DFT results

an O vacancy near the interface of amorphous Al2O3 on amorphous InGaZnO4, 1.4 Å into the amorphous Al2O3 from interface 2, total charge 0, reaction: the O vacancy + H2 → 2 H on its cations | r²SCAN+rVV10 (remark: one path at one site in one model; not checked against measurements) | Ea,fwd: 1.30 eV | Ea,rev: 1.94 eV | ΔE_rxn: -0.64 eV
the gas-phase dissociative electron attachment e⁻ + TaCl3(OiPr) → TaCl3⁻ + OiPr | ωB97M-V//ωB97X-D3(BJ) (remark: not checked against measurements; a ground state's spin is unsure) | thermochemical threshold Eth(0 K): 3.27 eV
amorphous In-Ga-Zn oxide (In:Ga:Zn = 2:1:2), In atom (bonded to 6 O at 2.08 to 2.40 Å), defect-free, quenched sample 2 | r²SCAN (remark: such values missed their lab check, which had only other elements; a learned potential made the glass) | ¹¹⁵In C_Q: 254 MHz | quadrupolar asymmetry parameter ηQ: 0.24
an isolated pair of neutral Si and Cl atoms, lowest electronic state found, spin-unrestricted | scalar-relativistic ωB97M-V (remark: unlike r2SCAN's) | number of unpaired electrons (nα − nβ) at r = 0.5 Å: 1
clean tungsten (110) surface, reaction [S]* + Mo(C6H6)2 → [S]Mo(C6H6)* + C6H6 at a full inhibitor layer of butanethiol (bound by BuSH → C4H9* + S* + ½ H2; 2.7 per nm²), 1.48 nm² cell, gas at 10 Pa | transition-state theory on optB88-vdW//r²SCAN+rVV10 (remark: not checked against measurements; a structure isn't fully relaxed; an unconfirmed saddle; with estimated vibrations) | log10 of the site-normalized net reaction rate in s⁻¹ at 150 °C, with competing channels neglected: -15.1 | log10 of the site-normalized net reaction rate in s⁻¹ at 250 °C, with competing channels neglected: -12.3 | log10 of the site-normalized net reaction rate in s⁻¹ at 350 °C, with competing channels neglected: -10.4
H-covered (0001) face of 4H-SiC, reaction AlCH3(g) + H* → AlH(CH3)* (insertion in a surface bond) at a surface Si atom, 0.98 nm² cell | r²SCAN+rVV10 | Al–Si distance for the bond formed in the reaction, in the product: 2.52 Å | Al–H distance for the bond formed in the reaction, in the product: 1.59 Å
Al atom adsorbed on Ca-terminated C15-Al2Ca(100), ideal cut, lowest-energy termination | PBEsol + transition-state theory with r²SCAN vibrations (remark: the same calculation in r2SCAN missed its lab check on pure metals' adatoms; this ideal face wouldn't be stable in equilibrium) | defect diffusion coefficient at 300 °C along the faster of two perpendicular surface axes (log10 of the value in cm²/s): -6.9 | decadic logarithm of δD in cm³ s⁻¹ for mass transport by surface diffusion at 100 °C along the faster of two mutually perpendicular surface axes, with the crystal at stoichiometry: -24.4 | decadic logarithm of δD in cm³ s⁻¹ for mass transport by surface diffusion at 300 °C along the faster of two mutually perpendicular surface axes, with the crystal at stoichiometry: -19.3 | decadic logarithm of δD in cm³ s⁻¹ for mass transport by surface diffusion at 400 °C along the faster of two mutually perpendicular surface axes, with the crystal at stoichiometry: -17.9
gallium nitride (GaN) (P63mc, No. 186), ordered alloy with Fe substituting for 1 of 8 Ga atoms, wurtzite structure, neutral Ga7FeN8 cell of symmetry P3m1 | GGA-PBEsol | average cell edge a reduced to the host unit cell: 3.188 Å | mean cell parameter c, normalised to the host cell: 5.192 Å
one S solute atom at a top-plane substitutional site of the Rh(211) stepped surface | RPBE on rescaled rev-vdW-DF2 geometries (remark: the same calculation in rev-vdW-DF2 missed its lab check on pure metals; reference state: run without spin, though it may be magnetic) | energy change on moving the impurity to this site from an equivalent site 4.5 Å below the surface: -2.85 eV
one fluorine atom incorporated on the nickel sublattice of NiSi at 3.3 Å below the Ni/Si-terminated (010) face, axes b < a < c, F relaxes off the site | rev-vdW-DF2 (remark: this method missed its lab check on pure metals) | substitution energy with F referenced to HF(g) − ½ H2(g) and Ni to ferromagnetic bulk Ni: 3.05 eV | energy change on moving the impurity to this site from an equivalent site 5.0 Å below the surface: -0.14 eV
interstitial O in a-InGaZnO4 at a reduced density of 5.53 g/cm³, at a site where it rests at charge 0 as a peroxide ion, with O bonded to Zn at 2.00 Å, Ga at 2.05 Å, In at 2.38 Å, and O bonded to Zn at 1.97 Å, Zn at 2.11 Å, Fermi level at the conduction band minimum, against ½O2 | HSE06 (remark: a learned potential made the glass; not checked against measurements, and a related check on crystals missed; one site in one model; includes a lasting rearrangement of the glass) | formation energy at charge -2: -1.15 eV
electron-induced heterolytic cleavage CuCl2 → CuCl⁺ + Cl⁻ in the gas phase | B2GP-PLYP-D3(BJ)//ωB97X-D3(BJ) (remark: not checked against measurements) | thermochemical threshold Eth(0 K): 8.45 eV